Computed values

With r2SCAN meta-GGA, we obtain for Ni2Co3Y [P6/mmm] a B0 of 137 GPa.